Calculated properties

PET-MAD-S 1.6 (machine-learned potential) predicts that Ta2Zr2GeSi (P4mm) (remark: without LO-TO splitting) has a highest Γ-point phonon frequency of 381 1/cm.

DFT (PBEsol) gives Cd2Zn3S2Se3 (Imm2) (remark: without LO-TO splitting) a highest Γ-point phonon frequency of 297 1/cm.

r2SCAN+SOC gives TaWN2 (P-6) a ΔEf of -0.76 eV per atom.

DFT (r2SCAN) gives CoNiGe4 (R-3m) (at 5 GPa) a lowest q = 0 optical phonon frequency ν_opt (minus sign if imaginary) of 80.01 1/cm.

BEEF-vdW gives BiSbSe2Te (P21/m) (at 2 GPa) an atomic volume of 30.1 Å³ per atom.

DFT (r2SCAN) gives CaCdZn2Te4 (P-4m2) a hole eff. mass (directional harmonic avg.) of 0.774 m_e.

PBEsol+D3 predicts that SrSnO3 (Cmcm) (+1.6% uniaxial strain along [100]) has an elastic strain energy of 2.983 meV per atom and an applied uniaxial stress (σ > 0 for tension) of 4.508 GPa.

DFT (r2SCAN) gives InAl4PAs4 (R3m) (-1.5% uniaxial strain along [0001]) (remark: without LO-TO splitting) a highest Γ-point phonon frequency of 445 1/cm.

WC predicts that Hf2O (P-3m1) has a DOS within ~0.2 eV of EF of 0.240 states/eV per atom and a mean magnitude of the group velocity on the Fermi surface of 6.482 10⁵ m/s.

DFT (r2SCAN) predicts that RbCdSbBr3Cl3 (P1) (remark: without LO-TO splitting) has a highest Γ-point phonon frequency of 228 1/cm.

DFT (PBEsol) gives LaCuSnS3 (P21/m) a ρ_calc of 5.071 g/cm3, a nearest-neighbor distance averaged over all atoms of 2.466 angstrom, an a of 4.035 angstrom, a length of lattice vector b of 10.78 angstrom, a lattice parameter c of 6.597 angstrom and an interaxial angle β in the conventional cell of 107.7 °.

DFT (r2SCAN) predicts that HfZrO4 (Cmmm) ((100) plane strained biaxially by +0.5%) has an atomic volume of 12.7 Å³ per atom.